Computed values

GGA-PBEsol predicts that a (102)-oriented Ac$_2$NTe surface (P4/nmm, #129) has a workfunction of 2.70 eV.
r²SCAN predicts that a (010)-oriented Mn$_5$CoN$_2$ surface (Cmmm, #65) has a workfunction of 3.74 eV.
r²SCAN gives the (10-10) surface of Mg3Pt3Au2B (P-62m) a workfunction of 4.47 eV.
r²SCAN predicts that a (210)-oriented Mn$_2$TaGa surface (Fm$\bar{3}$m, #225) has a workfunction of 4.06 eV.
r2SCAN+rVV10 predicts that a (310)-oriented In$_3$Te$_2$Se surface (I4/mmm, #139) has a workfunction of 4.35 eV.
r²SCAN predicts that the (105) surface of CaPt2Al2 (I4/mmm) has a workfunction of 3.56 eV.
r²SCAN predicts that a (01$\bar{1}$8)-oriented Ti$_3$VO$_6$ surface (R$\bar{3}$, #148) has a workfunction of 3.69 eV.
r²SCAN gives a (101)-oriented HfAs$_2$ surface (Pnma, #62) a workfunction of 4.13 eV.
GGA-PBEsol predicts that a (001)-oriented ScTa$_3$C$_3$ surface (Cmcm, #63) has a workfunction of 3.68 eV.
r2SCAN+rVV10 predicts that a (331)-oriented full-Heusler Ru$_2$TaGa surface has a workfunction of 4.55 eV.
r²SCAN gives a (13$\bar{1}$)-oriented Y$_4$Pt$_9$Al$_{24}$ surface (C2/m, #12) a workfunction of 3.72 eV.
r2SCAN+rVV10 gives a (001)-oriented Zr$_2$Si surface (I4/mcm, #140) a workfunction of 4.31 eV.
r2SCAN+rVV10 gives the (102) surface of Pt2GaAl (P21) a workfunction of 4.93 eV.
r²SCAN gives a (001)-oriented NdScGe surface (I4/mmm, #139) a workfunction of 2.41 eV.
GGA-PBEsol predicts that a (0001)-oriented Re$_4$CN surface (P$\bar{6}$m2, #187) has a workfunction of 5.81 eV.
r²SCAN gives a (110)-oriented Ta$_3$WNi$_2$ surface (Fmm2, #42) (NM calculation) a workfunction of 4.38 eV.